{"formula": "4H-zinc sulfide", "xc": "DFT-r2SCAN", "magnetic moment [μB/atom]": 0.00}
{"formula": "YMgHf2N4", "sg": "Imma", "case": "(001) surface", "xc": "DFT-r2SCAN", "γ_surf [J m-2]": 1.40}
{"formula": "Ta₂SnCoO₈", "sg": "Immm", "xc": "r2SCAN+U", "calculated smallest valence-to-conduction band separation at the same k-point [eV]": 2.43, "bandgap calculated with spin–orbit coupling (SOC) [eV]": 2.34}
{"formula": "B₇O₆N₃", "sg": "Cm", "xc": "r2SCAN+rVV10", "density [g/cc]": 2.39, "energy relative to competing phases [meV per atom]": 31, "cohesive energy (E_coh) [eV/atom]": 6.84}